Computed values

Ba$_{3}$Rh(CN)$_{3}$ (P6$_{3}$/m) by r²SCAN → static ε$_{r}$ 14
NiGaAlO4 (Imma) by r2SCAN+U and HSE06 → static ε$_{r}$ 9
Ba$_{2}$CaIn$_{2}$P$_{4}$ (C2/m) by r2SCAN and r2SCAN+rVV10 → static ε$_{r}$ 20
Ca$_{2}$ZnBiAs (P2$_{1}$/m) by r2SCAN and r2SCAN+rVV10 → static ε$_{r}$ 19
Ba$_{4}$MgSi$_{2}$N$_{6}$ (Fddd) by r²SCAN → static ε$_{r}$ 22
MgZnPtO4 (Imma) by r²SCAN → static ε$_{r}$ 9
Ca2Hf7O16 (R-3) by r²SCAN → static ε$_{r}$ 18
Sr$_{2}$CdAs$_{2}$ (Cmc2$_{1}$) by r2SCAN and r2SCAN+rVV10 → static ε$_{r}$ 15
SiTe$_{2}$ (Ibam) by r2SCAN and r2SCAN+rVV10 → static ε$_{r}$ 9
melilite-type Sr$_{2}$ZnGe$_{2}$OS$_{6}$ by r²SCAN → static ε$_{r}$ 8
K$_{3}$(B$_{12}$H$_{12}$)I (R$\bar{3}$m) by r²SCAN (remark: has imaginary modes) → static ε$_{r}$ 9
NaTmS$_{2}$ (R$\bar{3}$m) by r²SCAN → static ε$_{r}$ 12
La$_{2}$GeWO$_{8}$ (I$\bar{4}$) by r²SCAN → static ε$_{r}$ 17
K2PaF7 (C2/c) by r²SCAN → static ε$_{r}$ 11
Ca$_{2}$CdTeO$_{6}$ (P2$_{1}$/c) by r²SCAN → static ε$_{r}$ 15
Sr4CaS5 (I4/mmm) by r2SCAN and r2SCAN+rVV10 → static ε$_{r}$ 11
MgHgCd$_{2}$S$_{4}$ (I$\bar{4}$2m) by r2SCAN and r2SCAN+rVV10 → static ε$_{r}$ 10
ZnRh$_{2}$Te$_{4}$ (Fd$\bar{3}$m) by r2SCAN and r2SCAN+rVV10 → static ε$_{r}$ 19
YInGeS$_{4}$ (P2$_{1}$) by r2SCAN and r2SCAN+rVV10 → static ε$_{r}$ 19
Ba2Cr2Ti4O13 (C2/m) by r2SCAN+U and HSE06 → static ε$_{r}$ 22
RbUO$_{3}$Cl (P2$_{1}$/m) by r²SCAN → static ε$_{r}$ 10
Ca$_{2}$Pb (Pnma) by r²SCAN → static ε$_{r}$ 26
NaGaTe2 (I4/mcm) by r2SCAN and r2SCAN+rVV10 → static ε$_{r}$ 16
CrTiSbO$_{6}$ (P4$_{2}$nm) by r2SCAN+U and HSE06 → static ε$_{r}$ 18